Calculated properties

| Compound | Functional | Remark | Energy of substitutional Mn relative to the lowest-energy Mn configuration there [eV] | Relative energy of the substitutional Mn–vacancy pair on Mo sites, referenced to the most stable Mn state there [eV] | ΔE_int for Mn (interstitial or interstitialcy, relative to the most stable Mn state there) [eV] |
|---|---|---|---|---|---|
| Mn GB diffusion in bcc Mo (along the Σ3(111)[11̄0] STGB) | PBEsol | the same calculation in r2SCAN missed its lab check | 0.00 | 0.87 | 0.08 |